{"compound": "KNaS4Sb2", "space_group": "C2", "method": "r²SCAN+rVV10", "ρ [g cm⁻³]": 3.42, "decomposition energy (negative if stable) [meV per atom]": 20, "cohesive energy per atom [eV atom⁻¹]": 3.32}
{"compound": "Ag3FS", "space_group": "C2/c", "method": "r²SCAN+rVV10", "ρ [g cm⁻³]": 7.52, "cohesive energy per atom [eV atom⁻¹]": 3.26}
{"compound": "CsMgPrTe3", "space_group": "Cmcm", "method": "r²SCAN+rVV10", "ρ [g cm⁻³]": 4.81, "decomposition energy (negative if stable) [meV per atom]": 2}
{"compound": "AgI12K5Pb3", "space_group": "Pm", "method": "HSEsol", "ρ [g cm⁻³]": 4.15}
{"compound": "NiO2Sr", "space_group": "Pnma", "method": "DFT (r2SCAN)", "ρ [g cm⁻³]": 5.02, "decomposition energy (negative if stable) [meV per atom]": 7, "cohesive energy per atom [eV atom⁻¹]": 5.12}
{"compound": "Ba2CuO3ScTe", "space_group": "P4/nmm", "method": "r²SCAN+rVV10", "ρ [g cm⁻³]": 6.16, "cohesive energy per atom [eV atom⁻¹]": 5.62}
{"compound": "AsKMg3Te2", "space_group": "P63/mmc", "method": "DFT (r2SCAN)", "ρ [g cm⁻³]": 3.43, "decomposition energy (negative if stable) [meV per atom]": -10, "cohesive energy per atom [eV atom⁻¹]": 2.96}
{"compound": "GaHfTi2", "space_group": "Cmcm", "method": "DFT (r2SCAN)", "ρ [g cm⁻³]": 8.14, "decomposition energy (negative if stable) [meV per atom]": 70, "cohesive energy per atom [eV atom⁻¹]": 4.95, "DOS at the Fermi level [per eV per atom]": 0.46}
{"compound": "AgCsHfSSe2", "space_group": "Pnma", "method": "r²SCAN+rVV10", "ρ [g cm⁻³]": 6.33, "decomposition energy (negative if stable) [meV per atom]": 61, "cohesive energy per atom [eV atom⁻¹]": 4.46}
{"compound": "As6KNaRu6Sr2", "space_group": "P4mm", "method": "r²SCAN+rVV10", "ρ [g cm⁻³]": 6.63, "cohesive energy per atom [eV atom⁻¹]": 4.67, "DOS at the Fermi level [per eV per atom]": 0.308}
{"compound": "Pd2RuZr2", "space_group": "I4/mmm", "method": "DFT (r2SCAN)", "ρ [g cm⁻³]": 9.56, "decomposition energy (negative if stable) [meV per atom]": 31, "cohesive energy per atom [eV atom⁻¹]": 5.90, "DOS at the Fermi level [per eV per atom]": 0.41}
{"compound": "CsSr3Zn3Si20", "space_group": "P42/mmc", "method": "DFT (r2SCAN)", "ρ [g cm⁻³]": 3.42, "decomposition energy (negative if stable) [meV per atom]": 15, "cohesive energy per atom [eV atom⁻¹]": 4.02, "DOS at the Fermi level [per eV per atom]": 0.16}
{"compound": "GeO6Zr2", "space_group": "C2/c", "method": "DFT-PBEsol", "ρ [g cm⁻³]": 5.99, "decomposition energy (negative if stable) [meV per atom]": 29}
{"compound": "Hf4O24RbSb2Sm3Te2", "space_group": "P-3", "method": "DFT (r2SCAN)", "ρ [g cm⁻³]": 6.73, "decomposition energy (negative if stable) [meV per atom]": 72}
{"compound": "Al3Au2Ti4", "space_group": "I4/mmm", "method": "DFT (r2SCAN)", "ρ [g cm⁻³]": 7.47, "decomposition energy (negative if stable) [meV per atom]": 99, "cohesive energy per atom [eV atom⁻¹]": 4.46, "DOS at the Fermi level [per eV per atom]": 0.68}
{"compound": "SrMgB2O5", "space_group": "P1", "method": "DFT (r2SCAN)", "ρ [g cm⁻³]": 3.71, "cohesive energy per atom [eV atom⁻¹]": 6.23, "observed": "SrMgB2O5 (P21/c): density = 3.499 g/cm³ (calculated from X-ray cell, X-ray diffraction)"}